DFT results

Co3Ni2Pd2 (R3m), -1.6% isotropic strain within the (0001) plane | PET-OMat-S (machine-learned potential) | E_strain: 8.057 meV atom⁻¹ | average in-plane stress (tensile positive): -6.802 GPa
NbSSe, sheet, +1.5% biaxial strain in its plane | DFT (PBEsol) (remark: doubtful) | WF: 5.92 eV
TiNiTl (P-62m) | DFT (PBEsol) | magnetic moment per atom: 0.13 μ_B/atom
PbGeO2 (Cm), on the lattice of SnGeO2 | rev-vdW-DF2 | mean nearest-neighbour distance: 2.013 Å | average Pb-site bond length (4 nearest neighbors): 2.377 Å
HfSi2Ti (Pmmm) | DFT (PBEsol) | lowest optical phonon frequency at Γ (imaginary shown as negative): 76.06 1/cm
Se4TaW (P-6m2), uniaxially strained by -1% along [11-20] | PBE+D3(BJ) | volume per atom: 20.5 Å^3/atom
Ta2NbN3 (P-62m), +2% uniaxial strain along [0001] | SevenNet-l3i5 (machine-learned potential) | E_strain: 6.916 meV atom⁻¹ | tension-positive uniaxial stress: 9.570 GPa
GeS3SeSn (P1), -1.5% isotropic strain within the (001) plane | DFT (PBEsol) | volume per atom: 25.9 Å^3/atom